Calculations on Ta(CH3O)2* + H* → Ta(CH3O)* + CH3OH* on the N-terminated ε-TaN(10-11) surface with rev-vdW-DF2 (remark: the saddle is only one stage's, and another may be higher; DFT didn't follow the whole path) yield a stretched Ta-O bond length in the TS geometry (bond breaking) of 3.58 Å, a length of the forming O-H bond in the transition state of 0.99 Å, a magnitude of the TS imaginary frequency with the slab atoms held fixed of 48 cm⁻¹, a net atomic Bader charges summed over the adsorbate in the transition state of 0.80 e and a change in forward activation energy on including zero-point energy of 0.05 eV.